pristine GaN (10-10) facet, C atom (bonded to 3 H and Si; one of 3 alike) of intact adsorbed SiMe3(NMe2), θ = 1.01 nm⁻² by r²SCAN on r²SCAN+rVV10 geometries (remark: at best metastable, as a reacted form is lower) => initial-state Bader charge of C (no core hole) -0.82 e, q_Bader(C) with the core hole (hole charge included) -1.43 e, ΔN_Bader of the adsorbate (core-hole state minus ground state, overestimates charge transfer) 0.13, spread of the C 1s initial-state shifts across like atoms (highest minus lowest) 0.36 eV
molybdenum (Im-3m, No. 229), ordered alloy with Cr substituting for 1 of 16 Mo atoms, Mo15Cr cell in Pm-3m, no net charge, uniaxial-stress tension in [100], other stress components zero by r2SCAN meta-GGA (remark: run without spin, though a magnetic state lies lower at the highest stress) => interatomic distance for the most elongated Mo–Mo neighbor pair under 11.2% tensile strain 3.562 Å, interatomic distance for the most elongated Mo–Mo neighbor pair under 12.5% tensile strain 3.626 Å, interatomic distance for the most elongated Mo–Mo neighbor pair under 13.8% tensile strain 3.688 Å, interatomic distance for the most elongated Mo–Mo neighbor pair under 15% tensile strain 3.762 Å
bare GaAs(110), O atom (in H2O; bonded to 2 H, and to Ga of the surface; donating an H bond to O) of reacted H2O2 (split into H2O (on Ga) and O (on As and Ga)), coverage 0.74 per nm² by PBEsol ΔSCF on r²SCAN+rVV10 geometries (remark: its lab check passed, but had no case like this; other products may be lower) => O 1s core ionization energy (relative to the vacuum level of the surface with no adsorbate, calibrated using one experimental peak) 538.41 eV
alpha-quartz silicon dioxide (P3_221, No. 154), Re on the Si site, charge 0, spin 1/2, about C2 symmetry, nucleus: O with 1 Si at 1.63 Å and 1 Re at 1.86 Å, 1.86 Å from the atom with the most spin, mean of 2 alike by HSE06 hybrid DFT => ¹⁷O isotropic hyperfine coupling constant 0.60 MHz, anisotropic part b of the ¹⁷O hyperfine interaction (A∥ = a_iso + 2b) -8.97 MHz, ¹⁷O quadrupolar coupling constant CQ -3.83 MHz, nuclear quadrupole coupling asymmetry η 0.59, integrated spin magnetization in the atom's Voronoi volume 0.053 electrons, net p-electron spin within the atom's projector augmented-wave sphere 0.026 electrons
a single V adatom on Ru(0001), with a full layer of H in fcc hollows by rev-vdW-DF2 (remark: the same calculation in r2SCAN+rVV10 missed its lab check on barriers) => adatom migration barrier for hopping in the most favourable direction 0.784 eV
gaseous WCl5(NEt2), name: pentachloro(diethylamido)tungsten by r²SCAN-D4//ωB97X-D3(BJ) (remark: not checked against measurements) => vertical ionisation energy (VIE) 9.08 eV, EA (vertical) 3.11 eV, EA_adiab 3.35 eV, anion vertical detachment energy 3.42 eV
hydrogenated a-SiCN containing 21 atom % H (Si46N32C26H28 supercell), reaction Si-H + H2 → Si-H + H2 of one molecule with one Si-H bond, for one reaction site picked to give a low-energy transition state, where H bonded to 1 Si is displaced from Si bonded to 1 H, 2 N and 1 C, breaking a 1.47 Å bond by PBE0-D3(BJ) on r²SCAN+rVV10 geometries (remark: not checked against measurements; the glass is a bond-switching model; this glass's gap and easiest reactions may be those of defects) => reactant complex energy with respect to the isolated molecule and the empty glass 0.69 eV
Os2Al3 (I4/mmm, No. 139), freestanding [100]-oriented nanowire, 0.47 nm in diameter,, 4 atoms/cell, cell formula Al2Os2 by RPBE on rescaled r²SCAN geometries (remark: the relaxation wasn't fully converged) => Fermi-level DOS per atom 0.601 states/(eV atom)
a single S adatom on bare β-Si3N4(0001) by HSE06+D3(BJ)//r²SCAN+rVV10 (remark: not checked against measurements; the adatom is metastable, as it's lower once it enters or rearranges the surface; the surface is metastable, as it has a lower form) => E_ads (vs. isolated atom, negative = bound) -3.867 eV
rearranged form of bare C54-TiSi2(001), after adsorbing 3.8 F per nm², reaction 1/2 F2(g) → F(surface), 1.57 nm² cell by rev-vdW-DF2//r²SCAN+rVV10 (remark: not checked against measurements; a rebuilt layer, which a real surface needn't reach) => mean reaction energy between zero coverage and this coverage -4.46 eV, coverage-averaged reaction energy, 0.6 nm⁻² → this coverage -4.47 eV
a-InGaZnO4 (low density, 5.24 g/cc), O atom (neighbours Zn at 1.92 Å (which has 4 O), In at 2.07 Å (4 O), In at 2.12 Å (4 O); 1.87 Å from the defect) at an O vacancy (charge +2; the missing O was bonded to 1 In, 1 Ga and 1 Zn; nearest metals Zn at 1.8 Å, In at 2.3 Å, Ga at 2.5 Å, Ga at 3.5 Å and In at 4.0 Å), 1 eV line broadening, absolute energy scale set by the measured peak of ZnO by LAK with a full core hole on r²SCAN geometries (remark: such values missed their lab check; a learned potential made the glass; includes a lasting rearrangement of the glass) => onset energy of the oxygen K-edge NEXAFS spectrum at the 0.25 Mb level 531.45 eV, spectral centroid Ec of the oxygen K-edge absorption in the range 528 to 548 eV 538.17 eV, oxygen K-edge absorption peak energy (1st of 3 peaks) 532.9 eV, position of the 2nd of 3 oxygen K-edge absorption peaks 535.8 eV, E_peak (O K-edge absorption, peak 3 of 3) 545.7 eV
gaseous SiCl3(OPh), name: trichloro(phenoxy)silane by G0W0@ωB97X-D3(BJ)//ωB97X-D3(BJ) (remark: not checked against measurements) => IE of occupied level 27, numbered from the top with degenerate levels merged 32.5 eV
zinc-blende indium(III) phosphide (F-43m, No. 216), N on the P site paired with Si on the In site, charge +1, C3v symmetry, local vibrational mode: the 3rd highest of 6 by PBEsol at r²SCAN's lattice (remark: may lie within the host's longitudinal optical band) => harmonic frequency calculated in the 64-atom host supercell with one k-point 341 1/cm
substitutional Sb on the Se site in freestanding 1T-SnSe2 monolayer by r²SCAN+rVV10 => q at EF = E_VBM + Eg/2 1 e
Al(CH3)3* + WOF4* → Al(CH3)3F* + WOF3* on W(110) by rev-vdW-DF2 (remark: this method puts whole depositions too far uphill; a pose with a barely broken bond is lower) => reaction energy relative to isolated adsorbed species, without coadsorbate interactions -0.59 eV
a-InGaZnO (In:Ga:Zn = 10:1:1), O atom (bonded to 3 In and 1 Zn; 2.78 Å from the defect) at an O vacancy (charge +2; the missing O was bonded to 2 In and 1 Zn; nearest metals Zn at 1.7 Å, In at 2.5 Å, In at 2.6 Å, In at 3.4 Å and In at 3.5 Å) by LAK on r²SCAN geometries (remark: such values missed their lab check; a learned potential made the glass) => ¹⁷O quadrupolar coupling constant C_Q -2.82 MHz